According to RPBE, RuNi3Si8 (Cmmm) has a D(E) averaged from about 0.4 eV below to about 0.4 eV above EF of 0.264 states/eV per atom.
At the PBE level, La2NiIn5Ga5 intermetallic (I-4m2, no. 119) (-0.8% (001) biaxial strain) shows a D(E) averaged from about 0.4 eV below to about 0.4 eV above EF of 0.392 states/eV per atom, an E(ε) − E(0) of 1.130 meV atom⁻¹ and a mean in-plane stress (negative in compression) of -0.831 GPa.
At the LDA level, platinum mercury telluride (Pt2HgTe3) (P-3m1, no. 164) shows a D(E) averaged from about 0.4 eV below to about 0.4 eV above EF of 0.237 states/eV per atom.
At the WC level, tungsten ruthenium oxide (WRu3O8) (P2/m, no. 10) (remark: doubtful: the average over energy may be far from the value at the Fermi level itself, and can even change the other way) shows a D(E) averaged from about 0.4 eV below to about 0.4 eV above EF of 0.632 states/eV per atom.
According to PBE, FeIn2S4 (Fd-3m) (spins alternating (001) planes) has a D(E) averaged from about 0.4 eV below to about 0.4 eV above EF of 0.384 states/eV per atom and a maximum local spin moment of 3.152 μ_B.
According to rSCAN, Pt8GeSi3 (P2/m, no. 10) (+1% (001) biaxial strain) has a D(E) averaged from about 0.4 eV below to about 0.4 eV above EF of 0.258 states/eV per atom.
According to PBEsol, molybdenum aluminum carbide (Mo3AlC2) (P63/mmc, no. 194) has a D(E) averaged from about 0.4 eV below to about 0.4 eV above EF of 0.711 states/eV per atom.
At the PBE+U level, copper indium aluminum oxide (CuIn2Al3O8) (Cm, no. 8) shows a D(E) averaged from about 0.4 eV below to about 0.4 eV above EF of 0.053 states/eV per atom.
At the rSCAN level, NaTl (I41/amd) shows a D(E) averaged from about 0.4 eV below to about 0.4 eV above EF of 0.336 states/eV per atom.
According to revPBE, titanium carbide (Ti8C5) (R-3m, no. 166) (at a pressure of 16 GPa) has a D(E) averaged from about 0.4 eV below to about 0.4 eV above EF of 0.471 states/eV per atom.
According to PBEsol, lead hafnium tin sulfide (Pb3HfSn2S9) (Cmmm, no. 65) (remark: doubtful) has a D(E) averaged from about 0.4 eV below to about 0.4 eV above EF of 0.282 states/eV per atom.
At the PBEsol level, NbO2 (C2/m) shows a D(E) averaged from about 0.4 eV below to about 0.4 eV above EF of 0.313 states/eV per atom.
According to PBE+D3(BJ), cadmium sulphide (P-6m2, no. 187) has a D(E) averaged from about 0.4 eV below to about 0.4 eV above EF of 0.177 states/eV per atom and an energy difference ΔE with respect to the zincblende phase of 267.4 meV atom⁻¹.
At the WC level, tantalum titanium carbide (Ta5TiC6) (Cmmm, no. 65) (remark: doubtful) shows a D(E) averaged from about 0.4 eV below to about 0.4 eV above EF of 0.305 states/eV per atom.
According to r²SCAN, Ir2CoAl3 (C2/m) (remark: doubtful) has a D(E) averaged from about 0.4 eV below to about 0.4 eV above EF of 0.266 states/eV per atom and a near-EF spin polarization of 46.70 %.
At the r2SCAN+rVV10 level, molybdenum rhenium sulfide (Mo3ReS8) (P-6m2, no. 187) shows a D(E) averaged from about 0.4 eV below to about 0.4 eV above EF of 0.241 states/eV per atom.